DFT results

Q: What does r²SCAN+rVV10//rev-vdW-DF2 give for the reaction Ru(dmbd)(CO)3* → Ru(dmbd)(CO)2* + CO* on Ru(0001) precovered with 3.8 NH per nm² (1.59 nm² cell, dmbd: 2,3-dimethylbutadiene) (remark: the same calculation in rev-vdW-DF2 missed its lab check on clean surfaces' barriers; it binds differently on the clean surface)?
A: The ΔEa,app (covered − clean), with gas-phase reference states is 0.79 eV.